Calculated properties

Within r²SCAN+SOC, KCu3SSe (P3m1) is found to have a calculated E_gap of 1.3 eV.
ScBiSb2Te6 (#160) was studied in HSE, where its calculated E_gap equals 0.8 eV.
Na2Al2STeSe2 (#5) (lattice parameters set to Ag2Al2STeSe2 values) was studied in DD-r²SCANH, where its calculated E_gap equals 4.6 eV.
Within HSE, HfNbRuZn (#139) (shear strain of +3.38% between the [001] and [110] directions) is found to have a calculated E_gap of 0.0 eV.
Ag3BiS4 (#12) was studied in LAK, where its calculated E_gap equals 0.0 eV.
Within GGA-PBEsol, InAl2P3 (#156) ((0001)-plane biaxial strain: +1%, cell clamped out of plane) is found to have a calculated E_gap of 1.3 eV.
Within HISS, Y3Cu2PdIn3 (#189) is found to have a calculated E_gap of 0.0 eV.
Within HSE, Nb3WO8 (Pm-3m) (+2.4% uniaxial strain along [111], other dimensions held) is found to have a calculated E_gap of 0.0 eV.
Within LDA, Al4CO4 (Cmc21) is found to have a calculated E_gap of 3.8 eV.
TiCu4Al3 (#123) was studied in HSE, where its calculated E_gap equals 0.0 eV.
Within HSE12s, InGa3Sb4 (P-4m2) is found to have a calculated E_gap of 0.6 eV. Experiment gives Ga0.75In0.25Sb (alloy, F-43m) a band gap of 0.5 eV (polycrystal, 300 K, electrical and optical).
Within optB88-vdW, Hf2SiGe (#38) is found to have a calculated E_gap of 0.0 eV.
Within GW (G₀W₀@HSE06), Rb2SnBr6 (#87) is found to have a calculated E_gap of 3.8 eV.
BaO (#194) (initialized in the wurtzite phase) was studied in PBEsol+D3(BJ), where its calculated E_gap equals 2.2 eV. Experiment gives BaO (rocksalt, Fm-3m) a band gap of 4.0 eV.
Within LAK, dhcp Pd (P63/mmc) (-1.6% uniaxial strain along [11-20]) is found to have a calculated E_gap of 0.0 eV. Experimentally, unstrained Pd (Fm-3m) has a band gap of 0 eV (a metal, no gap).
Within LDA, Al3B2As5 (R3m) is found to have a calculated E_gap of 0.6 eV.